formula & symmetry & functional & result & experiment \\
\hline
Zn2AsN3 & Cmc21 & HSE06 & calculated band gap 3.0 eV & - \\
rock-salt TlBr & Fm-3m & G0W0@r2SCAN (with r2SCAN's spin-orbit coupling added) & calculated least direct gap by G0W0 with spin-orbit coupling 3.22 eV; calculated excess of the least direct gap over the band gap by G0W0 with spin-orbit coupling 0.00 eV & - \\
Rh3SBr7 & P3m1 & r2SCAN+rVV10 & density 5.64 g/cm³; energy above competing phases 25 meV/atom; cohesive energy 3.36 eV/atom & - \\
ZrTe3 & P21/m & r2SCAN+rVV10 & density 6.64 g/cm³; energy above competing phases -15 meV/atom; states at Fermi level 0.29 per eV per atom & density = 6.97 g/cm³ \\